Task: estimate the SevenNet-0 (machine-learned potential) result for Sr5CaSn10 [Amm2].
Answer: bulk modulus 28 GPa

Task: estimate the DFT (r2SCAN) result for In$_{3}$AlGa$_{2}$Sb$_{6}$ [P31m, no. 157].
Answer: bulk modulus 47 GPa